Simulation summary

mBJ predicts that rhombohedral LiAsO3 (R-3c, no. 167) (remark: doubtful) has a hole eff. mass (directional harmonic avg.) of 2.198 m0. r²SCAN+D3(BJ) predicts that hexagonal BiBr3 (P6322, no. 182) has a hole eff. mass (directional harmonic avg.) of 2.124 m0. revPBE+D3(BJ) gives InGa2AlO6 (Cm) (-1% biaxial strain in the (010) plane) (remark: doubtful) a hole eff. mass (directional harmonic avg.) of 1.888 m0. PBE+D3(BJ) predicts that tetragonal ZnPb3O4 (I4mm, no. 107) (remark: doubtful) has a hole eff. mass (directional harmonic avg.) of 1.151 m0. r2SCAN predicts that triclinic CdTaVO6 (P-1, no. 2) (P-1 site ordering, fraction of unlike pairs = 67%) (remark: doubtful) has a hole eff. mass (directional harmonic avg.) of 1.439 m0. PBEsol gives tetragonal Hf2ZrTiO8 (I-42m, no. 121) (under uniaxial strain of +1% in the [110] direction) a hole eff. mass (directional harmonic avg.) of 1.553 m0, an elastic strain energy of -0.171 meV per atom and a σ (uniaxial, tension positive) of -0.383 GPa. GFN1-xTB (tight binding) predicts that monoclinic MoSSe (Cm, no. 8) ((100) in-plane biaxial strain of -3.6%) has a hole eff. mass (directional harmonic avg.) of 1.161 m0. r2SCAN predicts that monoclinic ZnN4H8Br2 (C2/m, no. 12) (remark: doubtful) has a hole eff. mass (directional harmonic avg.) of 1.367 m0. PBEsol predicts that tetragonal Pb2ZrSnO6 (P4/mmm, no. 123) (constrained to the Pb2TiSnO6 lattice) has a hole eff. mass (directional harmonic avg.) of 0.439 m0. PBE+D3 predicts that monoclinic Ga5AlP6 (Cm, no. 8) has a hole eff. mass (directional harmonic avg.) of 0.226 m0. PW91 gives a nanosheet of SnBiSbTe4 (in-plane εxx = εyy = +1.5%) a hole eff. mass (directional harmonic avg.) of 0.554 m0. PBE predicts that a nanosheet of In3Se2S (remark: doubtful) has a hole eff. mass (directional harmonic avg.) of 3.700 m0. GLLB-SC gives Zn4SSe2Te (P3m1) (+2.4% biaxial strain in the (0001) plane, other dimensions held) a hole eff. mass (directional harmonic avg.) of 0.303 m0. LDA predicts that orthorhombic Ba2ZnBiSb (Ima2, no. 46) ((100) in-plane biaxial strain of +1.2%) has a hole eff. mass (directional harmonic avg.) of 0.199 m0, an elastic strain energy of 2.799 meV per atom and a mean in-plane stress (negative in compression) of 1.061 GPa. PBE predicts that monoclinic ordered Ga0.5Al1.5O3 (Cm, no. 8) (under uniaxial strain of +0.8% in the [001] direction) has a hole eff. mass (directional harmonic avg.) of 3.374 m0. LDA gives SrPbTiSnO6 (Pmm2) a hole eff. mass (directional harmonic avg.) of 0.620 m0. PBE+D3(BJ) gives hexagonal Al4N3P (P-6m2, no. 187) (remark: doubtful: the gap is so narrow that the bands may be inverted) a hole eff. mass (directional harmonic avg.) of 0.105 m0. optB88-vdW predicts that hexagonal WMoSe2Te2 (P-6m2, no. 187) (under uniaxial strain of +2.25% in the [1-100] direction) has a hole eff. mass (directional harmonic avg.) of 0.833 m0, an elastic strain energy of 4.737 meV per atom and a σ (uniaxial, tension positive) of 2.821 GPa. PBEsol predicts that hexagonal GaSc5N6 (P-6m2, no. 187) has a hole eff. mass (directional harmonic avg.) of 0.306 m0. rev-vdW-DF2 gives Sn2SbVO6 (Amm2) (remark: doubtful) a hole eff. mass (directional harmonic avg.) of 1.502 m0. GFN1-xTB (tight binding) gives a nanosheet of PtSe2 (uniaxial ΔL/L0 = -1.2% along the in-plane direction orthogonal to a shortest lattice vector) a hole eff. mass (directional harmonic avg.) of 1.749 m0, an elastic strain energy of 0.832 meV per atom and a uniaxial stress (tension positive) of -0.556 N/m. PBE predicts that rhombohedral Ca4HfO6 (R-3c, no. 167) has a hole eff. mass (directional harmonic avg.) of 1.832 m0. r²SCAN+rVV10 predicts that cubic InF (Fm-3m, no. 225) has a hole eff. mass (directional harmonic avg.) of 0.231 m0. PBEsol gives cubic Sr2HfGeO6 (Fm-3m, no. 225) (remark: doubtful) a hole eff. mass (directional harmonic avg.) of 1.155 m0.